compound & symmetry & case & functional & result \\
\hline
orthorhombic Cu$_{2}$MgO$_{4}$ & Pmna & - & r2SCAN+D4 & calculated band gap 0.74 eV \\
rhombohedral ordered K$_{0.2}$Na$_{0.8}$I & R$\bar{3}$m & - & r2SCAN+SOC & formation energy from the elements -1.63 eV per atom \\
rhombohedral Cl$_{6}$CsNaSr$_{2}$ & R3 & - & r2SCAN meta-GGA & formation energy from the elements -2.55 eV per atom \\
CdZn3SeTe3 & Amm2 & +0.5% biaxial strain in the (010) plane & r2SCAN meta-GGA & distance from cadmium to the furthest atom in its first coordination sphere 2.814 angstrom; out-of-plane strain normal to (010) -0.380 % \\
rhombohedral Cu$_{3}$Mg$_{2}$Ni & R$\bar{3}$m & - & r2SCAN meta-GGA & product of resistivity and electron mean free path along the c direction 14.07 10⁻¹⁶ Ω m² \\
tetragonal CoLu$_{6}$Ni$_{4}$Rh & I4/mmm & - & r2SCAN meta-GGA & volume 17.8 Å3/atom \\
tetragonal Ga$_{2}$MgN$_{4}$Sn & I$\bar{4}$2m & - & PET-OMAD-S+D3(BJ) (machine-learned potential) & compression modulus 159 GPa \\
cubic Ag$_{2}$SrY & Fm$\bar{3}$m & - & DFT (PBEsol) & Debye temperature Θ$_{D}$ from the average sound velocity 208.1 K \\